Simulation summary

Formula, Symmetry, System, Theory, Remark, Surface energy [J/m²]
cubic Y6Al2C(111) surface, "Fm-3m, no. 225", 5.5 Å thick film, DFT (PBEsol), -, 1.11
tetragonal Ti3WNi2(110) surface, "P4/mmm, no. 123", 4.4 Å thick film, PET-OMat-S (machine-learned potential), -, 1.97
Sn3Sb2As, I4/mmm, "(100) surface, 8.5 Å film", r2SCAN+SOC, doubtful: it includes the strain energy of another functional's geometry, 0.35
monoclinic CsRb2LaF6(010) surface, "C2/m, no. 12", 7.0 Å thick film, r2SCAN+SOC, doubtful: it includes the strain energy of another functional's geometry, 0.17
tetragonal KNa4I5(110) surface, "I4/mmm, no. 139", 9.8 Å thick film, MS-PBEl, doubtful: it includes the strain energy of another functional's geometry, 0.04
monoclinic Y2LuScO6(001) surface, "P21/c, no. 14", 8.6 Å thick film, SevenNet-l3i5+D3(BJ) (machine-learned potential), -, 1.50
tetragonal Zr2Co2Cu(101) surface, "P4/mbm, no. 127", 12.2 Å thick film, DFT (PBEsol), -, 1.98
monoclinic Ga2Al2AsSb3(010) surface, "Cm, no. 8", 4.3 Å thick film, HSE06 hybrid DFT, -, 0.48
tetragonal YbCu2Si2(100) surface, "I4/mmm, no. 139", 3.9 Å thick film, DFT (PBEsol), -, 1.62
In3Ga2PSb4, Imm2, "(100) surface, 8.8 Å film", HSE06 hybrid DFT, doubtful: it includes the strain energy of another functional's geometry, 0.41
Tl2Te3, C2/c, "(010) surface, 9.7 Å film", DFT (PBEsol), -, 0.25
monoclinic aluminium niobate(001) surface, "P2/c, no. 13", 9.7 Å thick film, DFT (PBEsol), -, 1.46